| Formula | Space group | System | Functional | Remark | Result |
|---|---|---|---|---|---|
| rhombohedral YOF | R$\bar{3}$m | substitutional Zn impurity at the Y site (Zn$_{\mathrm{Y}}$) | r2SCAN meta-GGA | - | nearest-neighbour Zn–O distance, charge state +1 2.00 Å; Zn dopant offset from the lattice site at q = +1 0.50 Å; nearest-neighbour Zn–O distance, charge state -1 2.03 Å; Zn dopant offset from the lattice site at q = -1 0.46 Å |
| HfSiO4 | I41/amd | Zn on Si's site | HSE06 hybrid DFT | this charge state isn't settled | nearest-neighbour Zn–O distance, charge state 0 1.80 Å; Zn dopant offset from the lattice site at q = 0 0.06 Å; nearest-neighbour Zn–O distance, charge state -1 1.82 Å; Zn dopant offset from the lattice site at q = -1 0.00 Å; nearest-neighbour Zn–O distance, charge state -2 1.85 Å; Zn dopant offset from the lattice site at q = -2 0.00 Å |
| ferroelectric LiNbO$_3$ | - | substitutional Zn impurity at the Li site (Zn$_{\mathrm{Li}}$) | HSE06 hybrid DFT | - | nearest-neighbour Zn–O distance, charge state +1 2.02 Å; Zn dopant offset from the lattice site at q = +1 0.04 Å; nearest-neighbour Zn–O distance, charge state 0 2.02 Å; Zn dopant offset from the lattice site at q = 0 0.04 Å |
| quartz-type GeO$_2$ | - | substitutional Zn impurity at the Ge site (Zn$_{\mathrm{Ge}}$) | HSE06 hybrid DFT | this charge state isn't settled | nearest-neighbour Zn–O distance, charge state -2 1.92 Å; Zn dopant offset from the lattice site at q = -2 0.14 Å |